Computed values

β-phase Si₃N₄ (0001) surface functionalized with OH at 6.0 groups/nm² and NH at 6.0 groups/nm², etch step (*N)2(*NH)Si(OH) + HCl(g) → (*N)(*NH)SiCl(OH) + *NH (HCl breaking the Si-N back bond (to *N)), simulation cell of 1.50 nm²
functional: r²SCAN+rVV10
remark: not checked against measurements; the surface is metastable, as it has a lower form
E_ads = E(surface + reactant) − E(surface) − E(reactant): -0.36 eV
reaction energy ΔEr (product relative to isolated reactants): 0.40 eV

bare Re(0001), etch step NF3(g) → F (on 1 Re) + NF2 (on 1 Re) (NF3 breaking its N-F bond), 1.05 nm² cell
functional: RPBE//r²SCAN+rVV10
remark: not checked against measurements
E_ads of the reactant prior to reaction (more negative = stronger binding): 0.24 eV
ΔE from the separated reactants to the product: -2.22 eV

2×1-reconstructed Si(100) with each dimer atom terminated by one H, reaction Si-H* + HfCp(NMe2)3 → Si-NMe2* + HfH(C5H5)(NMe2)2 (ligand's swap with surface hydrogen), A = 1.18 nm² per surface cell
functional: RPBE//r²SCAN+rVV10
remark: not checked against measurements
adsorption energy before reaction, E(adsorbed) − E(separated): 0.53 eV
net reaction energy including product desorption, from separated reactants to separated products: 0.57 eV
E(adsorbed products) − E(separated reactants), before desorption: 1.23 eV
E_des of the gaseous product: -0.66 eV

(101) surface of α-cristobalite SiO₂ with a single-silanol density of 4.9 nm⁻², etch step (*CH2)2(*O)SiF + HCl(g) → (*CH2)2SiClF + *OH (HCl breaking the Si-O back bond; CH2 in place of two of the site's O neighbours), simulation cell of 1.63 nm²
functional: HSE06-D3(BJ)//r²SCAN+rVV10 with a ωB97M-V cluster correction
remark: not checked against measurements
E_ads = E(surface + reactant) − E(surface) − E(reactant): -0.50 eV
reaction energy ΔEr (product relative to isolated reactants): 0.45 eV

clean Si(001)-(2×1), reaction PH3(g) → PH2* + H* (dissociative adsorption; PH2 goes to the Si atom and H to the Ge atom) at neighbouring atoms of two dimers in one row (bare Si and bare Ge), A = 2.36 nm² per surface cell
functional: r²SCAN+rVV10
remark: not checked against measurements
adsorption energy before reaction, E(adsorbed) − E(separated): -1.27 eV

clean Si(001)-2×1, reaction Si2H6(g) → Si2H5* + H* (dissociative adsorption; Si2H5 goes to the Sb atom and H to the Si atom) at the two atoms of one dimer (bare Si and bare Sb), 2.36 nm² cell
functional: HSE06-D3(BJ)//r²SCAN+rVV10
remark: not checked against measurements
adsorption energy before reaction, E(adsorbed) − E(separated): -0.83 eV
reaction energy at the most stable site found, from separated reactants to product: -1.27 eV

otherwise H-covered Ge(001)-2×1, reaction Ge2H6(g) → GeH3* + GeH3* (dissociative adsorption; GeH3 goes to the Sn atom and GeH3 to the Ge atom) at the two atoms of one dimer (bare Ge and bare Sn), 2.56 nm² cell
functional: HSE06-D3(BJ)//r²SCAN+rVV10
remark: not checked against measurements
adsorption energy before reaction, E(adsorbed) − E(separated): -0.75 eV
reaction energy at the most stable site found, from separated reactants to product: -2.07 eV

clean Si(001)-2×1, reaction Si2H6(g) → Si2H5* + H* (dissociative adsorption; Si2H5 goes to the Si atom and H to the As atom) at the two atoms of one dimer (bare Si and bare As), 2.36 nm² cell
functional: RPBE//r²SCAN+rVV10
remark: not checked against measurements
adsorption energy before reaction, E(adsorbed) − E(separated): 0.13 eV

clean anatase TiO₂(101), etch step CH3F(g) → CH3 (on 1 O) + F (on 1 Ti) (CH3F breaking its C-F bond), surface area of 1.16 nm² per cell
functional: RPBE//r²SCAN+rVV10
remark: not checked against measurements
E_ads of the reactant prior to reaction (more negative = stronger binding): 0.00 eV
ΔE from the separated reactants to the product: -0.58 eV

bare Co(0001), reaction MoOCl4 → MoOCl3* + Cl* (dissociative adsorption), 0.84 nm² cell
functional: RPBE//r²SCAN+rVV10
remark: not checked against measurements
adsorption energy before reaction, E(adsorbed) − E(separated): -1.31 eV
ΔE_rxn from the separated reactants to the product: -1.64 eV
reaction energy at the most stable site found, from separated reactants to product: -1.62 eV

fluorinated β-Ga2O3(010), with 2.9 terminal F and 8.7 bridging F per nm², etch step *GaF3 + HF(g) → *GaF3-F + H (on 1 O) (HF splitting its H-F bond), 1.37 nm² cell
functional: r²SCAN+rVV10
remark: not checked against measurements; the surface is metastable, as it has a lower form
E_ads = E(surface + reactant) − E(surface) − E(reactant): -1.39 eV
reaction energy ΔEr (product relative to isolated reactants): -0.96 eV

4H-SiC(000-1) with all other sites capped by H, reaction SiH3CH3(g) → SiH2CH3* + H* (dissociative adsorption) at two neighbouring top atoms (bare C and bare C), A = 0.98 nm² per surface cell
functional: r²SCAN+rVV10
remark: not checked against measurements
adsorption energy before reaction, E(adsorbed) − E(separated): -0.32 eV
ΔE_rxn from the separated reactants to the product: -4.28 eV

clean In₀.₅Ga₀.₅As(110) surface, etch step HF(g) → F (on 1 In) + H (on 1 As) (HF splitting its H-F bond, starting over In and As), simulation cell of 1.46 nm²
functional: RPBE//r²SCAN+rVV10
remark: not checked against measurements; the alloy is an ordered stand-in
E_ads = E(surface + reactant) − E(surface) − E(reactant): -0.26 eV
reaction energy ΔEr (product relative to isolated reactants): -0.20 eV
energy of the same dissociation (from the separated reactants to its lowest product found, which may be bonded otherwise than in the equation): -0.30 eV

H-covered In0.5Ga0.5P(001)-2×2, reaction AsH3(g) + H* → AsH2* + H2(g) (exchange with a surface group; the molecule's H atom bonds to the surface group's H atom, and the rest of the molecule stays on the surface) at a surface P atom, one H on each dimer, 1.28 nm² cell
functional: rev-vdW-DF2//r²SCAN+rVV10
remark: not checked against measurements; one random arrangement of the alloy
adsorption energy before reaction, E(adsorbed) − E(separated): -0.29 eV
net reaction energy including product desorption, from separated reactants to separated products: 0.28 eV
E(adsorbed products) − E(separated reactants), before desorption: 0.24 eV
E_des of the gaseous product: 0.04 eV

hydroxylated m-HfO₂(-111) with 2.3 terminal and 2.3 bridging OH groups per nm², reaction O-H* + Hf(OtBu)4 → O-Hf(OtBu)3* + tBuOH (first ligand exchange), A = 1.31 nm² per surface cell
functional: HSE06-D3(BJ)//r²SCAN+rVV10
remark: not checked against measurements
adsorption energy before reaction, E(adsorbed) − E(separated): -3.44 eV
net reaction energy including product desorption, from separated reactants to separated products: -2.11 eV
energy of the separated products relative to the separated reactants, at the best site found: -2.56 eV
E(adsorbed products) − E(separated reactants), before desorption: -2.74 eV
E_des of the gaseous product: 0.63 eV

Si₀.₂₅Ge₀.₇₅(001)-(2×1), clean surface, reaction Si2H6(g) → Si2H5* + H* (dissociative adsorption) at the two atoms of one dimer (bare Si and bare Si), A = 2.51 nm² per surface cell
functional: rev-vdW-DF2//r²SCAN+rVV10
remark: not checked against measurements; one random arrangement of the alloy
adsorption energy before reaction, E(adsorbed) − E(separated): -0.43 eV
ΔE_rxn from the separated reactants to the product: -2.17 eV

clean (111) surface of germanium in its 2×2 adatom reconstruction, reaction AsH3(g) → AsH2* + H* (dissociative adsorption; AsH2 goes to the Ge adatom and H to the Ge rest atom) at an adatom and the nearest rest atom (bare Ge and bare Ge), A = 1.66 nm² per surface cell
functional: rev-vdW-DF2//r²SCAN+rVV10
remark: not checked against measurements
adsorption energy before reaction, E(adsorbed) − E(separated): -0.26 eV
ΔE_rxn from the separated reactants to the product: -0.80 eV

α-AlF₃(01-12) at its sixfold-coordinated site, ligand transfer F* + CCl4 → Cl* + CFCl3, which hands Cl to a top Al atom (originally bonded to 6 F), surface area of 1.92 nm² per cell
functional: HSE06-D3(BJ)//r²SCAN+rVV10
remark: not checked against measurements
E_ads of the reactant prior to reaction (more negative = stronger binding): -0.56 eV
reaction energy ΔE = E(separated products) − E(separated reactants): 0.07 eV
energy of the adsorbed products relative to the separated reactants, before desorption: -0.48 eV
desorption energy (E_des) of the gas-phase product: 0.55 eV

Ru(0001) clean surface, reaction N2H4 → NH2* + NH2* (dissociative adsorption), A = 1.01 nm² per surface cell
functional: rev-vdW-DF2//r²SCAN+rVV10
remark: not checked against measurements
adsorption energy before reaction, E(adsorbed) − E(separated): -1.71 eV
ΔE_rxn from the separated reactants to the product: -3.32 eV

clean (001) surface of GaAs in the c(4×4)α reconstruction, reaction SiH4(g) → SiH3* + H* (dissociative adsorption; SiH3 goes to the As atom and H to the Ga atom) at the two atoms of one dimer (bare Ga and bare As), central dimer of the block, 1.28 nm² surface cell
functional: rev-vdW-DF2//r²SCAN+rVV10
remark: not checked against measurements
adsorption energy before reaction, E(adsorbed) − E(separated): -0.27 eV
ΔE_rxn from the separated reactants to the product: -0.34 eV

Ir(111), with a quarter layer of O in fcc hollows (2×2), etch step *Ir + *OH + HF(g) → *Ir-F + H2O(g) (HF turning OH into H2O; once the site has reacted with 1 HF), 1.02 nm² cell
functional: RPBE//r²SCAN+rVV10
remark: not checked against measurements
E_ads of the reactant prior to reaction (more negative = stronger binding): -0.02 eV
reaction energy ΔE = E(separated products) − E(separated reactants): -0.02 eV
energy of the adsorbed products relative to the separated reactants, before desorption: -0.66 eV
desorption energy (E_des) of the gas-phase product: 0.64 eV

hydrogen-terminated GaN(000-1) surface, reaction SiH4(g) + H* → SiH3* + H2(g) (exchange with a surface group; the molecule's H atom bonds to the surface group's H atom, and the rest of the molecule stays on the surface) at a surface N atom, H adatoms at 0.75 per surface atom, 1.05 nm² cell
functional: HSE06-D3(BJ)//r²SCAN+rVV10
remark: not checked against measurements
adsorption energy before reaction, E(adsorbed) − E(separated): -0.61 eV
net reaction energy including product desorption, from separated reactants to separated products: -0.34 eV
E(adsorbed products) − E(separated reactants), before desorption: -0.48 eV
E_des of the gaseous product: 0.13 eV

fluorinated α-Al₂O₃(0001) with 15.3 F/nm², ligand transfer F* + Al(CH3)3 → CH3* + AlF(CH3)2, which hands CH3 to a top Al atom (originally bonded to 3 O and 3 F), surface area of 1.37 nm² per cell
functional: rev-vdW-DF2//r²SCAN+rVV10
remark: not checked against measurements
E_ads of the reactant prior to reaction (more negative = stronger binding): -0.34 eV
ΔEr between separated reactants and separated products, surface in its lowest-lying structure found: 0.76 eV

otherwise unpassivated AlN(10-10) surface, reaction NH3(g) + H* → NH2* + H2(g) (exchange with a surface group; the molecule's H atom bonds to the surface group's H atom, and the rest of the molecule stays on the surface) at a surface Al atom, A = 1.23 nm² per surface cell
functional: r²SCAN+rVV10
remark: not checked against measurements
adsorption energy before reaction, E(adsorbed) − E(separated): -2.10 eV
net reaction energy including product desorption, from separated reactants to separated products: -0.81 eV
E(adsorbed products) − E(separated reactants), before desorption: -1.10 eV
E_des of the gaseous product: 0.28 eV